Computed values

Calculations on Zn9AlGa2 in P-1 with r2SCAN yield a heat of formation of 0.05 eV/atom.

With TM, we obtain for ZrNbAl in #194 a heat of formation of -0.33 eV/atom.

Calculations on IrAgCu₂Al₄ in #156 with PBEsol yield a heat of formation of -0.36 eV/atom.

Calculations on CaThI₂Br₄ in #5 with r2SCAN+D3(BJ) yield a heat of formation of -2.13 eV/atom.

Calculations on AgAuAl₂O₄ in #187 with PBEsol yield a heat of formation of -2.02 eV/atom.

Calculations on BaSrScSbO₆ in #8 with HSE06 yield a heat of formation of -2.77 eV/atom.

With LDA, we obtain for MgCdHg2S4 in Cm a heat of formation of -0.66 eV/atom.

Calculations on Hf2Nb3Pt in R-3m with r2SCAN yield a heat of formation of -0.38 eV/atom.

Calculations on TaS in P-6m2 with LDA yield a heat of formation of -0.99 eV/atom.

Calculations on In2Ga3As5 in I-4m2 with PET-MAD-S 1.6+D3(BJ) (machine-learned potential) yield a heat of formation of -0.39 eV/atom.

With PBEsol, we obtain for Rb₂AuI in #225 a heat of formation of -0.85 eV/atom.

Calculations on Hg₂AgAlS₄ in #121 with PBEsol yield a heat of formation of -0.46 eV/atom.

Calculations on Li4AuNI2 in Immm with MS0 yield a heat of formation of -0.82 eV/atom.

With MS1, we obtain for HfNiC in #189 a heat of formation of -0.32 eV/atom.

With HSE06+D3(BJ), we obtain for YZnAsS in #166 a heat of formation of -1.40 eV/atom.

Calculations on MgY₃O in #221 with PBEsol yield a heat of formation of -1.27 eV/atom.

Calculations on MgSn₃S₂Se₂ in #160 with PBEsol yield a heat of formation of -0.64 eV/atom.

Calculations on Pt₂B in #58 with PET-OMat-S (machine-learned potential) yield a heat of formation of -0.26 eV/atom.

Calculations on RbBrCl₂ in #166 with LDA yield a heat of formation of -1.33 eV/atom. In experiments on RbBrCl2 (phase not stated), the formation enthalpy is -116.2 kcal/mol (298 K).

With SCAN+rVV10, we obtain for Pb3S2Se in I4/mmm a heat of formation of -0.60 eV/atom.

Calculations on RuAgO₃ in #47 with PBEsol yield a heat of formation of -0.71 eV/atom.

Calculations on RbAlC₂O₆ in #148 with mBEEF yield a heat of formation of -2.17 eV/atom.

With PET-MAD-S 1.6 (machine-learned potential), we obtain for Cs₂RbIr₃S₆ in #8 a heat of formation of -0.82 eV/atom.

Calculations on Rh₂PdSi₂ in #127 with r2SCAN+rVV10 yield a heat of formation of -0.75 eV/atom.

With r2SCAN, we obtain for Sr₂Y₂AgAuSe₆ in #38 a heat of formation of -1.73 eV/atom.

With mBEEF, we obtain for CsMgZnBO3Br2 in R3 a heat of formation of -2.28 eV/atom.

With rVV10, we obtain for ZrSn3O8 in Pmmm (remark: doubtful: it includes the strain energy of another functional's geometry) a heat of formation of -2.27 eV/atom.

Calculations on Zr₂Pt₂GaSb in #122 with PBEsol yield a heat of formation of -1.02 eV/atom.

With r2SCAN+SOC, we obtain for MoP2 in C2/m a heat of formation of -0.52 eV/atom.

Calculations on Ag4Zn2Ga in Cmmm with r2SCAN yield a heat of formation of 0.03 eV/atom.

With WC, we obtain for Hf₂ZrVN₄ in #156 (remark: doubtful: it includes the strain energy of another functional's geometry) a heat of formation of -1.60 eV/atom.

With PBEsol, we obtain for ZrTi₅AgIn in #25 a heat of formation of -0.10 eV/atom.